## AgHgSI (P212121)
HSE06 results
theoretical E_gap: 2.48 eV